First-principles data

Within DFT-LDA, Ge2 Hf1 O8 Ti1 [P-1] (remark: doubtful: it includes the strain energy of another functional's geometry) is found to have an energy of mixing from TiGeO4 and HfGeO4 in the P21/c structure of 7.305 meV/atom.